PBE0-D3(BJ)//ωB97X-D3(BJ) run on gas-phase dissociative electron attachment e⁻ + W(iPr)Cl5 → WCl5⁻ + iPr (remark: not checked against measurements) finished: thermochemical threshold energy at 0 K = -2.54 eV
HISS run on Si4O5N2 on a Si(001) substrate, Si dangling bond (backed by three Si, a centre of the Pb family) with added Cl near the interface, 0.9 Å deep in Si, measured from interface 1 (remark: one site in one model; the site was built around H, so may be tight; a lower structure may be missing; not checked against measurements) finished: passivation reaction energy (negative if exothermic) exchanging atoms with Cl2 molecules (Fermi level at mid-gap of Si) = -0.98 eV, passivation reaction energy (negative if exothermic) from HCl, releasing 1/2 H2 (Fermi level at mid-gap of Si) = 0.04 eV
HSE06 at r2SCAN's lattice run on 4H-silicon carbide, Si–O defect pair (Si_C–O_i), 4H polytype, charge +2, C1 symmetry, local vibrational mode: the highest of 5, mostly of atoms other than the defect's O and Si, in a phonon gap (remark: its lab check passed, but had no case like this) finished: harmonic wavenumber = 730 cm-1
HSE06-D3(BJ) on r2SCAN+rVV10 geometries run on parallel bilayer of CdI2-type ZnCl2 on H-MoTe2 sliding from AbA BcA to AbA CaB stacking, registry given bottom first, anions in caps, strained to a shared lattice constant a (remark: not checked against measurements) finished: change in the electrostatic potential step (vacuum above minus below) = 15.6 mV, switchable 2D polarization (half the magnitude of the change in the vertical dipole per area) = 0.069 pC/m
harmonic transition-state theory on RPBE//rev-vdW-DF2 run on reaction SiBr* + H* → HBr* + Si* on Si/Ti-terminated C54-TiSi2(131) (axes a < b < c) (remark: a lower minimum lies just before the saddle; the saddle is mainly another motion than the bond's breaking) finished: log10 of the forward rate constant in s⁻¹ (200 °C, per site at unit coverages) = 7.4, log10 of the forward rate constant in s⁻¹ (300 °C, per site at unit coverages) = 8.6, log10 of the forward rate constant in s⁻¹ (400 °C, per site at unit coverages) = 9.5
r2SCAN+rVV10 run on polar o-Hf0.5Zr0.5O2 with 6.25% of the cations replaced by Si, (001) layer strained biaxially by -2%, random alloy modelled by a single Hf15Zr15Si2O64 SQS, no domain walls, long axis as 1 and polarization direction as 3, fluorite taken as the nonpolar reference (remark: not checked against measurements) finished: piezoelectric constant e33 = -1.21 C/m², piezoelectric constant e31 = -1.36 C/m², piezoelectric constant e32 = -1.76 C/m², piezoelectric constant e15 = -0.17 C/m², piezoelectric constant e24 = 1.02 C/m²
rev-vdW-DF2 run on Mo(OH)Cl4 adsorbed on the (110) facet of tetragonal-phase MoSi2 terminated by molybdenum and silicon (remark: this method missed its lab check) finished: formation energy (against Mo(s), HCl(g), H2O(g) and H2(g)) = -6.05 eV
PBEsol ΔSCF on r2SCAN+rVV10 geometries run on clean (-111)-oriented monoclinic HfO2 surface, C atom (bonded to 3 H and N; C-N 1.46 Å) of intact adsorbed Hf(NMe2)4, θ = 0.76 nm⁻² (remark: its lab check passed, but had no case like this) finished: core-level C 1s binding energy (from the vacuum level of the adsorbate-free surface, calibrated to one measured line) = 290.77 eV
r2SCAN run on Al incorporated on the Si sublattice where Si-terminated CoSi2(111) meets β-Si3N4(0001) in a coincidence lattice, solute coverage 1 atom per 0.49 nm², 4:1 coincidence cell, 0° rotation, Si3N4 strained -1.2% and -1.2% (remark: not checked against measurements; an idealized interface, with no sites tried inside the Si3N4) finished: segregation energy from a substitutional site in bulk CoSi2 (negative if bound) (most stable site) = -0.34 eV
r2SCAN+rVV10 run on a-Si:H with 10 at.% H (H12Si108 model), reaction Si-H + HF → Si-F + H2 of one molecule with one Si-H bond, at one 1.49 Å bond picked as typical, with the attacked Si bonded to 2 H and 2 Si, and the leaving H to 1 Si (remark: this method missed its lab check on reaction energies; a learned potential made the glass; some cells of the glass have a lower form) finished: free energy of reaction (each gas at 1 bar, with the by-product removed to the gas, 25 °C) = -1.02 eV, free energy of reaction (each gas at 1 bar, with the by-product removed to the gas, 400 °C) = -0.94 eV, free energy of reaction (each gas at 1 bar, with the by-product removed to the gas, 900 °C) = -0.86 eV
ωB97M-V//PBE0-D3(BJ) run on gaseous Bi(OH)2 finished: ground-state spin multiplicity = 2
CCSD(T)//PBE0-D3(BJ) run on gas-phase reaction Ga(NMe2)3 → Ga(NMe2)2 + NMe2 (remark: not checked against measurements) finished: bond dissociation enthalpy at 298 K = 320.3 kJ/mol
PBEsol run on Ti at the coincidence interface of Mo(110) with Ta-terminated WC-type TaN(0001), one solute atom per 1.05 nm², matched at 15:14 surface cells, rotated by 0.4°, TaN strained by 1.4% and -0.7% (remark: not checked against measurements; an idealized interface, with no sites tried inside the TaN) finished: segregation energy from a substitutional site in bulk Mo (negative if bound) (most stable site) = 0.12 eV
CCSD(T) with measured sublimation enthalpies run on reaction Ru(C6H6)(chd)(g) + 3 CH3OH(g) → Ru(s) + 2 cyclo[CH2CH2CH2CH2CHCH](g) + 3 HCHO(g), chd: 1,3-cyclohexadiene finished: reaction enthalpy at 298 K = 0.14 eV
r2SCAN+rVV10 run on α-Al2O3(0001) slab with a fluorinated surface holding 15.3 F per nm², ligand transfer F* + SiCl3(CH3) → Cl* + SiFCl2(CH3), which hands Cl to a top Al atom (originally bonded to 3 O and 3 F), 1.37 nm^2 surface supercell finished: zero-point correction to the activation barrier (from the adsorbed state) = -0.01 eV, zero-point correction to the transition-state energy (relative to the separated reactants) = 0.00 eV, zero-point correction to the adsorption energy before reaction = 0.01 eV
harmonic transition-state theory on r2SCAN+rVV10//rev-vdW-DF2 run on cyclo[CCCH2CH2CCHCH2CH2]* + * → cyclo[CCCH2CH2CCCH2CH2]* + H* over Ir(211) (remark: the same calculation in rev-vdW-DF2 missed its lab check on barriers; a much lower path may exist) finished: log10 of the forward rate constant in s⁻¹ (200 °C) = 0.4, log10 of the forward rate constant in s⁻¹ (300 °C) = 2.8, log10 of the forward rate constant in s⁻¹ (400 °C) = 4.5, log10 of the backward rate constant in s⁻¹ (300 °C, per site at unit coverages) = 0.7
TASK on r2SCAN+rVV10 geometries run on a shorted capacitor of wurtzite Al0.67Sc0.33N (0001) between Ti-ended TiN(111) electrodes, 8 cation planes thick, ordered alloy with zigzag chains of the rarer cation, rock-salt TiN strained to fit the film, abrupt single-domain model, with 1/3 N removed for each outermost cation at its top interface, polarized away from the top interface (remark: the same calculation in HSE06 missed its lab check; the electrode is strained by up to 5.6%) finished: electron barrier (interface that the polarization points away from) = 0.66 eV, electron barrier (interface that the polarization points toward) = 2.15 eV, hole barrier (interface that the polarization points away from) = 3.37 eV, hole barrier (interface that the polarization points toward) = 1.89 eV
CCSD(T)//PBE0-D3(BJ) run on gas-phase reaction BMe2(OMe) → BMe(OMe) + Me (remark: not checked against measurements) finished: bond dissociation enthalpy at 298 K = 425.3 kJ/mol
CCSD(T)//ωB97X-D3(BJ) run on gaseous Co(SiH3)(CO)2, name: dicarbonyl(silyl)cobalt (remark: not checked against measurements; spin-contaminated) finished: anion vertical detachment energy = 2.69 eV
r2SCAN run on CoSi [P213], C trapped at a vacancy of Si, C next to 7 Co, including the vacancy's formation, C taken from diamond, removed Si referred to the pure element (remark: not checked against measurements) finished: solution energy (without zero-point energy) = 4.06 eV
a collision-limit estimate on r2SCAN-D4//PBE0-D3(BJ) run on the gas-phase reaction ZnH(tBu) → ZnH + tBu (remark: not checked against measurements) finished: log10 of an upper bound on the high-pressure rate constant in s⁻¹ (200 °C) = -5.6, log10 of an upper bound on the high-pressure rate constant in s⁻¹ (300 °C) = -1.4, log10 of an upper bound on the high-pressure rate constant in s⁻¹ (400 °C) = 1.5
optB88-vdW//r2SCAN+rVV10 run on clean (100) surface of TiN, reaction MoOCl4 → MoOCl3* + Cl* at a full inhibitor layer of aniline (bound by aniline → C6H6N* + ½ H2; 4.5 per nm²), simulation cell cross-section 1.78 nm² (remark: not checked against measurements; an unconfirmed saddle; the top may be a constrained point on the way into the layer) finished: transition-state energy (relative to the separated reactants) = -0.33 eV, shift of the transition-state energy by the inhibitor (inhibited less uninhibited surface, each at its best site) = 4.43 eV
r2SCAN run on amorphous InGaZnO4 quenched at 3 K/ps, O atom (bonded to 1 In, 1 Ga and 2 Zn at 1.98 to 2.23 Å), melt-quench model no. 1, without defects (remark: such values missed their lab check; a learned potential made the glass) finished: quadrupole coupling C_Q of ¹⁷O = -2.29 MHz, field-gradient asymmetry η = 0.53
LDA run on Al-doped monoclinic ZrO2 (P21/c) with Al on 6.25% of cation sites and charge-compensating vacancies on 1.56% of O sites, on a (111) polar-phase template at +2% epitaxial strain, in its own energetically favored orientation, one Zr30Al2O63 quasirandom configuration (remark: not checked against measurements) finished: mean static permittivity (at fixed strain) = 21.1, static permittivity normal to the film (at fixed strain, with its long axis at about 55° to the film's normal, its twofold axis at about 55° to the film's normal and the normal within its obtuse angle) = 20.6, mean optical permittivity = 5.35, lowest principal static permittivity (at fixed strain) = 18.0, middle principal static permittivity (at fixed strain) = 21.6, highest principal static permittivity (at fixed strain) = 23.7
rev-vdW-DF2 run on reaction tmeda* → CH3N(CH2)CH2CH2N(CH3)CH3* + H* on Al/Co-terminated CoAl(110), tmeda: tetramethylethylenediamine (remark: this method missed its lab check) finished: activation barrier from the adsorbed reactant = 0.62 eV, energy of the transition state relative to the gas-phase reactant = -0.74 eV
B2GP-PLYP-D3(BJ)//ωB97X-D3(BJ) run on fragmentation of a free CrBr molecule into Cr⁺ + Br⁻ by inelastic electron scattering (remark: not checked against measurements) finished: thermochemical threshold energy at 0 K = 6.85 eV
ωB97M-V without VV10//ωB97X-D3(BJ) run on gaseous AsO2, name: arsenic dioxide finished: dipole moment = 2.26 D
r2SCAN run on amorphous Ga-Zn-O with Ga:Zn = 1:5, O atom (bonded to 1 Ga and 2 Zn; 3.99 Å from the defect) at an O vacancy holding one H (charge -1; as H on metal; the missing O was bonded to 1 Ga and 2 Zn; nearest metals Zn at 1.8 Å, Zn at 2.1 Å, Zn at 2.7 Å, Zn at 2.7 Å and Ga at 2.9 Å) (remark: such values missed their lab check; a learned potential made the glass; metals trap two of the electrons, and in HSE06 such forms are almost never as stable as charge +1) finished: quadrupole coupling C_Q of ¹⁷O = 4.59 MHz, field-gradient asymmetry η = 0.36
r2SCAN+rVV10 run on BCl3 on the bare tantalum (110) surface, molecularly adsorbed at 0.81 per nm² (remark: at best metastable, as a reacted form is lower in r2SCAN+rVV10) finished: net Bader charge on the adsorbate = -1.15 e, work function change on adsorption = -0.49 eV
HSE06 run on V_O–2H complex near the interface of a-SiO2 on a-InGaZnO4, 0.8 Å deep in a-InGaZnO4, measured from interface 1 (remark: one site in one model; a lower structure may be missing; the passivant doesn't stay bonded at the defect; includes a wider rearrangement of the stack; an unsure charge correction; its depth differs with its charge; not checked against measurements) finished: binding energy (positive if bound) relative to 2 separate atoms of interstitial H 4.1 Å into the amorphous SiO2 (Fermi level at the VBM of amorphous InGaZnO4) = 2.06 eV, binding energy (positive if bound) relative to 2 separate atoms of interstitial H 4.1 Å into the amorphous SiO2 (Fermi level at the CBM of amorphous InGaZnO4) = 2.06 eV
HSE06 + Boltzmann transport with a constant mean free path run on B2 ScZn [Pm-3m, No. 221], after r2SCAN structural relaxation (remark: not checked against measurements) finished: transverse orbital magnetoresistance Δρ/ρ (averaged over three axes, with field times mean free path at 100 T nm) = 0.81 %, transverse orbital magnetoresistance Δρ/ρ (averaged over three axes, with field times mean free path at 1000 T nm) = 19 %, longitudinal orbital magnetoresistance Δρ/ρ (averaged over three axes, with field times mean free path at 100 T nm) = 0.17 %, longitudinal orbital magnetoresistance Δρ/ρ (averaged over three axes, with field times mean free path at 1000 T nm) = 3.1 %
rev-vdW-DF2 run on XeF2 adsorbed on bare Ti(0001), coverage 0.84 per nm², reacted: split into Xe (unbound) and 2 × F (on Ti), 2 Xe-F bonds opened (remark: the same calculation in r2SCAN+rVV10 missed its lab check; the program warned about an electronic state) finished: reactive adsorption energy from the gas (negative if exothermic) = -9.68 eV